{"compound": "Sn at the coincidence interface of Cu(111) with N-terminated TiN(111)", "system": "one solute atom per 0.66 nm², matched at 4:3 surface cells, rotated by 30°, TiN strained by -2.4% and -2.4%", "method": "DFT (r2SCAN)", "remark": "not checked against measurements; an idealized interface, with no sites tried inside the TiN", "E_seg,FS (solute, bulk Cu substitutional site to TiN fracture surface, negative if bound) [eV]": -2.49}
{"compound": "Zn at the Σ3 (111)[1-10] symmetric tilt grain boundary in fcc Cu", "system": "one solute atom per 0.66 nm²", "method": "DFT (r2SCAN)", "remark": "not checked against measurements", "solute segregation energy at the fracture surface, lowest-energy site of both surfaces, relative to a substitutional site in bulk Cu (negative means attraction to the surface) [eV]": -0.25}
{"compound": "Ag at the coincidence interface of Cu(111) with C-terminated 3C-SiC(-1-1-1)", "system": "one solute atom per 0.72 nm², matched at 13:9 surface cells, rotated by 13.9°, SiC strained by -1.4% and -1.4%", "method": "DFT (r2SCAN)", "remark": "not checked against measurements; an idealized interface, with no sites tried inside the SiC; includes a transfer of charge that parted faces wouldn't have", "E_seg,FS (solute, bulk Cu substitutional site to SiC fracture surface, negative if bound) [eV]": 0.00}
{"compound": "Hf impurity at the coincidence interface of (111)-oriented Cu and (0001)-oriented Ru", "system": "Γ = 1/0.72 atoms/nm², 13:12 interface supercell, twisted by 16.1°, Ru lattice strained -2.7% and -2.7%", "method": "DFT (r2SCAN)", "remark": "not checked against measurements; an idealized interface, with no sites tried inside the Ru; the conductor would break within itself first", "surface segregation energy of the solute at the Ru fracture surface relative to a substitutional site in bulk Cu (negative = favorable) [eV]": -0.72}
{"compound": "Al at the Cu(111)/β-Si3N4(0001) coincidence interface", "system": "1 solute per 0.50 nm², 9:1 surface unit cell match, twist angle 0°, Si3N4 strain -0.3% and -0.3%", "method": "DFT (r2SCAN)", "remark": "not checked against measurements; an idealized interface, with no sites tried inside the Si3N4; may not be fully relaxed; the conductor would break within itself first; the fracture surfaces are metastable; includes a transfer of charge that parted faces wouldn't have", "E_seg,FS (solute, bulk Cu substitutional site to Si3N4 fracture surface, negative if bound) [eV]": -0.14}